Calculated properties

compound & method & remark & activation energy from the adsorbed reactant [eV] & E$_{TS}$ − E(gas-phase reactant) [eV] \\
\hline
reaction Al(CH3CH(CH2)CH3)2(EtCp)* → Al(CH3CH(CH2)CH3)(EtCp)* + CH3CH(CH2)CH3* on Al-terminated RuAl(100) & optB88-vdW//rev-vdW-DF2 & the same calculation in rev-vdW-DF2 missed its lab check & 0.48 & -1.63 \\